Computed values

Q: What does PBEsol give for Zn substituting for Si (4-fold site) in IrNiSi4 (R-3m) (1 in 16)?
A: The electronic density of states near the Fermi level (within about 0.4 eV) is 0.274 states/eV per atom.

Task: estimate the vdW-DF2 result for Ru$_3$RhCo$_3$ (11$\bar{2}$0) (R3m, no. 160) (6.5 Å thick) (remark: doubtful: it includes the strain energy of another functional's geometry).
Answer: surface energy σ 1.9 J m-2

Q: What does vdW-DF2 give for CuFeCoGe$_2$ (Pmma, no. 51)?
A: The electronic density of states near the Fermi level (within about 0.4 eV) is 0.800 states/eV per atom.

Q: What does PBEsol give for MgCd$_5$Te$_6$ (010) (Cm, no. 8) (20.6 Å thick)?
A: The surface energy σ is 0.3 J m-2.

Task: estimate the r2SCAN result for Sc$_3$Sn (111) (Pm$\bar{3}$m, no. 221) (10.3 Å thick) (remark: doubtful: it includes the strain energy of another functional's geometry).
Answer: surface energy σ 1.1 J m-2

Q: What does LDA give for Y4PdZn2Al (R-3m)?
A: The electronic density of states near the Fermi level (within about 0.2 eV) is 0.669 states/eV per atom.

Task: estimate the r2SCAN result for a neutral Si vacancy (V$_{\mathrm{Si}}$) in Y$_2$Pd$_5$Si$_2$ (P4/mmm, no. 123) (36 atoms/cell).
Answer: average nearest-neighbor outward relaxation at the defect site -0.063 Å and largest host-atom relaxation distance 0.088 Å

Q: What does WC give for S on the Cl site (S$_{\mathrm{Cl}}$) (site 2 of 2) in ordered CsCl$_{0.75}$Br$_{0.25}$ (Cmmm, no. 65) (sublattice concentration 1/12)?
A: The calculated largest energy gap near the Fermi level is 3.333 eV and the calculated highest occupied to lowest unoccupied eigenvalue gap is 0.246 eV.

Task: estimate the r2SCAN+D3(BJ) result for WMo4S5Se5 (Cm).
Answer: formation energy from the elements -0.9 eV/atom

Q: What does HSE06 give for Cs$_3$La$_3$Te$_5$S (Cm, no. 8)?
A: The volume is 42 Å³ per atom.

Q: What does PET-MAD-S 1.6 (machine-learned potential) give for HfZr$_2$Se$_4$ (P1, no. 1)?
A: The formation energy from the elements is -1.5 eV/atom.

Task: estimate the PBEsol result for CsGaP (Immm, no. 71).
Answer: incompressibility 23 GPa

Q: What does PET-OMAD-S (machine-learned potential) give for Zr$_8$OsRu (P$\bar{1}$, no. 2)?
A: The formation energy from the elements is -0.3 eV/atom.

Q: What does r2SCAN give for a neutral Rh vacancy (V$_{\mathrm{Rh}}$) (4-fold site) in MgRh$_6$Si$_4$ (P$\bar{6}$m2, no. 187) (33 atoms/cell)?
A: The electronic density of states near the Fermi level (within about 0.4 eV) is 0.337 states/eV per atom.

Q: What does HSE06 give for Cl substituting for O (site 2 of 8) in Ga3AlSiO8 (Cm) (1 in 16)?
A: The calculated largest energy gap near the Fermi level is 4.044 eV and the calculated highest occupied to lowest unoccupied eigenvalue gap is 0.000 eV.

Q: What does HSE06 give for Nb on the Ti site (Nb$_{\mathrm{Ti}}$) in TiPdSi (Pnma, no. 62) (sublattice concentration 1/8) (remark: doubtful: it includes the strain energy of another functional's geometry)?
A: The substitution energy E$_{sub}$ is 0.4 eV.

Task: estimate the LDA result for a nanosheet of scandium thiophosphate (P$\bar{1}$, no. 2) (2-layer-thick film).
Answer: ionization potential (IP) 6.6 eV

Q: What does r2SCAN give for Mn3CrFe3Co4Si5 (R3m) (remark: doubtful)?
A: The net spin moment is 0.7 μ_B/atom.

Q: What does r2SCAN give for MgHg$_3$ZnTe$_5$ (11$\bar{2}$0) (R3m, no. 160) (9.1 Å thick)?
A: The surface energy σ is 0.2 J m-2.

Task: estimate the SG4 result for SrMg$_2$PtGe (I4mm, no. 107).
Answer: formation energy from the elements -0.6 eV/atom

Task: estimate the HSE06 result for In$_3$PAs$_2$ (Pm, no. 6).
Answer: formation energy from the elements -0.3 eV/atom

Q: What does PET-OMat-S (machine-learned potential) give for the (100) surface of TlNiO3 (Pnma) (8.0 Å film)?
A: The surface energy σ is 0.9 J m-2.

Q: What does rev-vdW-DF2 give for PbSnTe$_2$ (P2$_1$/m, no. 11)?
A: The volume is 33 Å³ per atom.

Task: estimate the PBEsol result for the (100) surface of TaGeSb (P4/nmm) (11.1 Å film).
Answer: calculated energy band gap 0.0 eV

Q: What does LDA give for Bi on the Sn site (Bi$_{\mathrm{Sn}}$) (next to 2 S and 4 Se) in Pb$_4$Sn$_2$S$_3$Se$_3$ (P1, no. 1) (sublattice concentration 1/4) (remark: doubtful: it includes the strain energy of another functional's geometry)?
A: The substitution energy E$_{sub}$ is 0.6 eV.

Task: estimate the PBEsol result for vanadium(III) oxyfluoride (Pnma, no. 62).
Answer: volume 10 Å³ per atom

Task: estimate the HSE06 result for Se on the S site (Se$_{\mathrm{S}}$) in K$_2$MoO$_3$S (P$\bar{1}$, no. 2) (sublattice concentration 1/4).
Answer: substitution energy E$_{sub}$ 0.3 eV

Task: estimate the MS-B86bl result for Ta2Mo2WCrN6 (Cm).
Answer: electronic density of states near the Fermi level (within about 0.4 eV) 0.388 states/eV per atom

Q: What does r2SCAN+D3(BJ)-ATM give for Sc substituting for Ta in TiTaMoRu (F-43m) (1 in 8)?
A: The substitution energy E$_{sub}$ is 1.0 eV.

Task: estimate the r2SCAN+rVV10 result for the (100) surface of AlB5N6 (C2) (11.9 Å film).
Answer: calculated smallest direct gap 2.661 eV

Q: What does PBEsol give for Mg$_2$CdS$_2$Se (Cmc2$_1$, no. 36)?
A: The volume is 24 Å³ per atom.

Task: estimate the MACE-MPA-0 (machine-learned potential) result for a neutral Ni vacancy (Vac$_{\mathrm{Ni}}$) in VNi$_2$Ga (P6$_3$/mmc, no. 194) (supercell size: 32 atoms, reference: pure elements).
Answer: E$_f$ 1.2 eV